First-principles data

formula & symmetry & method & result \\
\hline
H$_2$InI$_2$Br$_3$ & P1 & MACE-MPA-0+D3(BJ) (machine-learned potential) & bulk modulus K 6 GPa \\
TiNi4Al5 & P4/mmm & r²SCAN & electrical resistivity at 300 K 12.9 μΩ·cm \\